## ordered RbSnCl1.5I1.5 (No. 47), pressure: 2 GPa
PBEsol results
calculated band gap: 0.00 eV

## WMo3N2 (Imm2), -1.5% biaxial strain in the (001) plane
PBEsol results
density of states within about 0.2 eV of the Fermi level: 0.504 states/eV per atom
energy relative to the unstrained cell: 9.093 meV/atom
mean in-plane stress, positive in tension: -8.452 GPa

## Ni4GeSi (P-6m2)
BLYP results
remark: doubtful: it includes the strain energy of another functional's geometry
formation energy: -0.12 eV/atom

## WAs2 (P63/mmc)
MACE-MPA-0 (machine-learned potential) results
bulk modulus: 118 GPa